Computed values

Task: estimate the HSE06 hybrid DFT result for a neutral C vacancy in SnSi6C (space group P1) (32-atom cell).
Answer: calculated largest E_g near the Fermi energy 0.384 eV and calculated E_LUMO − E_HOMO 0.384 eV

Task: estimate the r2SCAN meta-GGA result for the Cr_Mn defect (site 1 of 5) in tetragonal Mn14FeCo (space group P4/mmm) (1 in 28) (remark: doubtful: it relaxed to a cell whose proportions differ from the given one's by over 8%).
Answer: D(E) averaged from about 0.4 eV below to about 0.4 eV above E_F 0.729 states/eV per atom, electron spin polarization in an energy window around E_F -16.43 %, net spin magnetisation per cell 30.24 Bohr magnetons and largest on-site spin moment 3.801 Bohr magnetons

Q: What does MACE-MPA-0 (machine-learned potential) give for orthorhombic SnPbSi6C4Ge4 (space group Amm2) (remark: doubtful: it relaxed to a cell whose proportions differ from the given one's by over 8%)?
A: The isotropic aggregate V_S is 2.109 km s⁻¹ and the elastic Debye temperature θ_D is 275.0 K.

Task: estimate the SevenNet-l3i5 (machine-learned potential) result for the neutral V_Cu defect in tetragonal LiLa2CuO2S2 (space group P-4m2) (32-atom cell, from the pure elements).
Answer: ΔE_f 0.46 eV

Q: What does DFT (PBEsol) give for tetragonal Sr3CaCu2Sb2 (space group P-4m2)?
A: The E_form is -0.53 eV per atom.

Q: What does BLYP give for the (010) surface of La4CSe3 (space group P2/c) (8.4 Å film)?
A: The D(E) averaged from about 0.2 eV below to about 0.2 eV above E_F is 0.470 states/eV per atom.

Task: estimate the DFT (PBEsol) result for the Fe_Al defect (site 4 of 4) in trigonal In2Al4N3P3 (space group P3m1) (1 in 12) (remark: doubtful).
Answer: substitution energy 1.75 eV

Task: estimate the r2SCAN meta-GGA result for the neutral C_i defect in cubic V6RhCu (space group Pm-3) (32-atom cell).
Answer: max. displacement of host atoms 0.398 Å

Q: What does r2SCAN meta-GGA give for tetragonal Ag3CuAl2 (space group P4mm)?
A: The D(E) averaged from about 0.2 eV below to about 0.2 eV above E_F is 0.237 states/eV per atom.

Task: estimate the DFT (PBEsol) result for a slab cut parallel to the (10-10) plane of Sr3PdSn3Bi2 (about 14 Å thick (on the ordered crystal's own axes)).
Answer: a 4.579 Å, unit cell dimension b 8.123 Å, average nearest-neighbor distance 3.021 Å and separation of the outermost nuclei along the surface normal 12.43 Å

Task: estimate the DFT (PBEsol) result for orthorhombic NaCu3ZrTe2S2 (space group Cmm2).
Answer: isotropic aggregate V_S 2.076 km s⁻¹ and elastic Debye temperature θ_D 243.9 K

Task: estimate the HISS result for B substituting for C (next to 6 Nb) in TiNbCAs (space group P-3m1) (1 in 8).
Answer: D(E) averaged from about 0.4 eV below to about 0.4 eV above E_F 0.191 states/eV per atom

Task: estimate the PET-OMAD-S (machine-learned potential) result for the neutral V_W defect (6-fold site) in tetragonal W3B2 (space group P4/mbm) (30-atom cell, W-rich).
Answer: ΔE_f 2.01 eV

Q: What does r2SCAN meta-GGA give for a neutral Pd-on-Au antisite in CrPdAu2 (space group P4/mmm) (32-atom cell)?
A: The mean outward relaxation of the nearest neighbours around the defect is -0.021 Å and the max. displacement of host atoms is 0.038 Å.

Q: What does r2SCAN meta-GGA give for the (110) surface of AgCu9 (space group P4/m) (12.2 Å film)?
A: The WF is 4.30 eV.

Q: What does HSE06 hybrid DFT give for the Sc_Al defect (site 1 of 2) in D022 VAl3 (1 in 27)?
A: The substitution energy is 0.52 eV.

Q: What does SG4 give for the Bi_As defect (9-fold site) in hexagonal CaRh6As4 (space group P-6m2) (1 in 12)?
A: The D(E) averaged from about 0.4 eV below to about 0.4 eV above E_F is 0.493 states/eV per atom.

Task: estimate the HISS result for a neutral Fe-on-S antisite in alpha-FeSO4 (space group Cmcm) (36-atom cell).
Answer: net spin magnetisation per cell 32 Bohr magnetons and largest on-site spin moment 4.045 Bohr magnetons

Task: estimate the r2SCAN+D3(BJ)-ATM result for the neutral Se_S defect (site 2 of 5) in monoclinic TiMo3S5Se3 (space group Cm) (24-atom cell).
Answer: D(E) averaged from about 0.4 eV below to about 0.4 eV above E_F 0.276 states/eV per atom

Q: What does MACE-MPA-0 (machine-learned potential) give for the trigonal MgZn2P2(11-20) surface (space group P-3m1) (5.9 Å film)?
A: The surface energy γ is 0.74 J m-2.

When Ru2Ge3 (P-4c2) is measured, the band gap is 0.34 eV (high-temperature, thermal gap).
Q: What does TPSSh give for tetragonal Ru2Ge3?
A: The calculated band gap is 0.82 eV.

Q: What does r2SCAN meta-GGA give for the (010) surface of CdZnO2 (space group Pna21) (10.3 Å film)?
A: The surface energy γ is 1.03 J m-2.

Q: What does PET-OMAD-S (machine-learned potential) give for monoclinic Rb4CaCdSn2 (space group C2/m)?
A: The volume per atom is 43.4 Å³ per atom.

Task: estimate the vdW-DF-cx result for the monoclinic In2HfCl2Br4(001) surface (space group C2/m) (11.9 Å film) (remark: doubtful: it includes the strain energy of another functional's geometry).
Answer: surface energy γ 0.13 J m-2

Q: What does MACE-MPA-0 (machine-learned potential) give for orthorhombic ZrSnTe4 (space group Imma)?
A: The polycrystalline shear modulus in the Voigt-Reuss-Hill approximation is 6.64 GPa, the E_Hill is 17.53 GPa, the polycrystalline Poisson's ratio ν (Hill average) is 0.320, the polycrystalline longitudinal sound velocity is 2.092 km s⁻¹, the isotropic aggregate V_S is 1.077 km s⁻¹ and the elastic Debye temperature θ_D is 110.0 K.

Experimentally, SiO2 (hexagonal, P3121) has a band gap of 8.9 eV (direct).
Q: What does HSE06 hybrid DFT give for SiO2 (space group C2)?
A: The calculated largest E_g near the Fermi energy is 7.548 eV and the calculated E_LUMO − E_HOMO is 7.548 eV.

Q: What does r2SCAN meta-GGA give for orthorhombic Cd3HgSeS3 (space group Amm2)?
A: The average electron effective mass is 0.09 mₑ.

Task: estimate the PET-OMat-S+D3(BJ) (machine-learned potential) result for monoclinic ordered Sb2Te0.5Se2.5 (space group Cm).
Answer: polycrystalline shear modulus in the Voigt-Reuss-Hill approximation 16.01 GPa, E_Hill 41.05 GPa, highest Gamma-point phonon wavenumber of the calculated cell 199.7 cm^-1, Sb2Te3–Sb2Se3 mixing energy (R-3m endmembers as reference) -3.275 meV per atom and polycrystalline Poisson's ratio ν (Hill average) 0.282

Q: What does vdW-DF2 give for the W_Si defect (site 4 of 8) in 24R-SiC (12.5% W) (remark: doubtful)?
A: The net spin magnetisation per cell is 0.000 Bohr magnetons.

Task: estimate the DFT (PBEsol) result for the neutral Hg_Pd defect (11-fold site) in tetragonal Pd5HgAs (space group P4/mmm) (28-atom cell).
Answer: D(E) averaged from about 0.4 eV below to about 0.4 eV above E_F 0.311 states/eV per atom

Task: estimate the MS-PBEl result for CoCuSn3 (space group P63mc).
Answer: D(E) averaged from about 0.4 eV below to about 0.4 eV above E_F 0.405 states/eV per atom

Q: What does DFT (PBEsol) give for the (110) surface of Y4AuAl3 (space group P4/mmm) (5.0 Å film)?
A: The surface energy γ is 1.17 J m-2.